r2SCAN meta-GGA run on ScNiGa (No. 189) finished: formation energy = -0.69 eV/atom
MACE-MPA-0 (machine-learned potential) run on Sr2P2O2Se3 (C2/m) finished: lowest optical phonon at the zone centre (negative if imaginary) = -128.1 cm⁻¹